Simulation summary

Formula; Symmetry; System; Functional; Lowest optical phonon at the zone centre (negative if imaginary) [cm⁻¹]
N; C222₁, #20; at a pressure of 2 GPa; MACE-MPA-0+D3(BJ) (machine-learned potential); 86.72